{"formula": "an O vacancy near the interface of amorphous HfO2 on amorphous Al2O3", "case": "5.5 Å into the amorphous HfO2 from interface 1, total charge +2, reaction: H in the O vacancy + H on a nearby anion → the vacancy + H2", "xc": "HSE", "remark": "one path at one site in one model; the reactants have a lower arrangement; not checked against measurements", "forward barrier [eV]": 0.25, "reaction energy (final less initial state) [eV]": 0.00}
{"formula": "wz-ZnO with a cation-site Cd concentration of 4.17%", "case": "zero pressure, single Zn46Cd2O48 SQS realization, uniform (no nucleation or domain walls) switching through the layered hexagonal structure", "xc": "GGA-PBEsol", "remark": "the same calculation in r2SCAN+rVV10 missed its lab check; real films switch at far lower fields", "intrinsic coercive field from the path's steepest slope (forward) [MV/cm]": 19.0, "intrinsic coercive field from the path's steepest slope (backward) [MV/cm]": 19.0}
{"formula": "bare Ru(0001) slab", "case": "reaction Ru(EtCp)2 → C14H17Ru* + H* (by C-H scission; Ru(EtCp)2 = bis(ethylcyclopentadienyl)ruthenium) at a full inhibitor layer of acetylacetone (enol) (bound by Hacac → C5H7O2* + ½ H2; 2.5 per nm²), 1.57 nm² of surface per supercell", "xc": "rev-vdW-DF2//r²SCAN+rVV10", "remark": "not checked against measurements; from a constrained structure, not a true saddle; the inhibitors move aside, over an unknown barrier", "transition-state energy (relative to the separated reactants) [eV]": 0.26, "activation barrier (from the adsorbed state) [eV]": 1.11, "shift of the transition-state energy by the inhibitor (inhibited less uninhibited surface, each at its best site) [eV]": 2.09}
{"formula": "(2×1)-reconstructed Si(001) slab with the remaining surface sites capped by Cl atoms", "case": "reaction CH3* + H* → CH4(g) (recombinative desorption) at the two atoms of one dimer (Si-CH3 and Ge-H), simulation box cross-sectional area: 2.36 nm2", "xc": "rev-vdW-DF2//r²SCAN+rVV10", "remark": "not checked against measurements; other bonds change too; the surface rearranged as it relaxed", "reaction energy (to the separated products) [eV]": 1.42, "reaction energy (to the adsorbed products, before desorption) [eV]": 1.19, "desorption energy of the gaseous product [eV]": 0.23}
{"formula": "an O vacancy near the interface of HfO2/SiO2 on Si0.5Ge0.5(001) strained to Si", "case": "0.3 Å into the Si0.5Ge0.5 from interface 1, the upper (001) face of Si0.5Ge0.5 against SiO2, total charge 0, reaction: Si-Si + H2 → Si-H + H-Si", "xc": "HISS", "remark": "one path at one site in one model; not checked against measurements", "forward barrier [eV]": 2.56, "reverse barrier [eV]": 1.79, "reaction energy (final less initial state) [eV]": 0.77}
{"formula": "diamond-cubic Ge", "sg": "Fd-3m", "case": "Bi on Ge's site, at the measured lattice, charge +1, atom: Ge with 3 Ge at 2.44 Å and 1 Bi at 2.68 Å, 2.7 Å from the defect", "xc": "r²SCAN ΔSCF", "remark": "such values missed their lab check; one k-point can split like atoms by about 0.3 eV", "core-level Ge 2p binding-energy shift (relative to the perfect crystal) [eV]": 0.35, "initial-state part of the Ge 2p shift (relative to the perfect crystal) [eV]": 0.40, "final-state (screening) part of the Ge 2p shift (relative to the perfect crystal) [eV]": -0.05}
{"formula": "zinc-blende GaP", "sg": "F-43m", "case": "interstitial H atom (H_i), defects of charge +1, ignoring scattering from mobile carriers", "xc": "r²SCAN + T-matrix and Boltzmann transport", "remark": "this method missed its lab check on dopants that give free carriers; the defect's scattering is probably a little low; rough, as an atom is too loosely held to be harmonic", "lattice thermal conductivity at 300 K (1e17 defects/cm³) [W/(m K)]": 103, "lattice thermal conductivity at 300 K (1e18 defects/cm³) [W/(m K)]": 94.4, "lattice thermal conductivity at 300 K (1e19 defects/cm³) [W/(m K)]": 67.8, "lattice thermal conductivity at 300 K (1e20 defects/cm³) [W/(m K)]": 35.5, "lattice thermal conductivity at 300 K (1e21 defects/cm³) [W/(m K)]": 14.0}
{"formula": "unmodified TiN (100) surface", "case": "ordered monolayer of the alkyne C10H18 (R-C≡CH → RCC* + ½ H2, R = octyl), molecular coverage 4.48 nm⁻², 2 per periodic cell", "xc": "rev-vdW-DF2", "remark": "not checked against measurements", "reaction energy per molecule (from the uncoated surface and the gas, negative if favourable) [eV]": -0.91, "reaction energy per area (from the uncoated surface and the gas, negative if favourable) [eV/nm²]": -4.1, "work function of the uncoated surface [eV]": 3.19}
{"formula": "clean surface of amorphous Al2O3", "case": "reaction Al* + 3 Hhfac(g) → Al vacancy holding 3 H + Al(hfac)3(g) at a top Al atom (originally bonded to 3 O), periodic surface cell, 1.11 nm² in area", "xc": "r²SCAN+rVV10", "remark": "this method missed its lab check on which materials etch; one patch of a glass that a learned potential made", "overall reaction energy per atom removed [eV]": -4.29}
{"formula": "polar orthorhombic (Pca21) ZrO2 with Zn on 3.12% of the cation sites and compensating vacancies on 1.56% of the O sites", "case": "(111) film with εxx = εyy = +2% in the film plane, one quasirandom Zr31ZnO63 supercell, monodomain, index 1 for the long axis, index 3 for the polarization direction relative to fluorite", "xc": "GGA-PBEsol", "remark": "not checked against measurements", "elastic constant C44 [GPa]": 66, "elastic constant C55 [GPa]": 54, "elastic constant C66 [GPa]": 86}
{"formula": "amorphous InGaZnO4 of low density (5.53 g/cm³)", "case": "In atom (bonded to 6 O; to 5 O without the defect; 3.66 Å from the defect) at an O vacancy (charge +2; the missing O was bonded to 1 In, 2 Ga and 1 Zn; nearest metals In at 2.4 Å, Ga at 2.5 Å, Zn at 2.5 Å, Ga at 2.7 Å and Ga at 3.3 Å)", "xc": "r²SCAN", "remark": "not checked against measurements; a learned potential made the glass; without the cell's charged background, about 0.2 eV higher per unit of positive charge; with the core hole its sign may differ", "initial-state In 1s binding-energy shift (relative to its element's mean in the defect-free film) [eV]": 0.01, "initial-state In 1s binding-energy shift (relative to the same atom without the defect) [eV]": 0.14}
{"formula": "gas-phase dissociation SiH2F(NsBu2) → SiH2(NsBu2) + F", "xc": "B2GP-PLYP-D3(BJ)//ωB97X-D3(BJ)", "remark": "not checked against measurements", "bond dissociation energy at 0 K [eV]": 6.62}